DFT results

Compound  Symmetry  System  Method  Density of states within about 0.2 eV of the Fermi energy [states/eV per atom]  Elastic strain energy [meV atom⁻¹]  Average in-plane stress (tensile positive) [GPa]
cubic Ti3Ag  Pm-3n, #223  (001) biaxial strain, ε = -3%  HISS  0.626  21.72  -8.159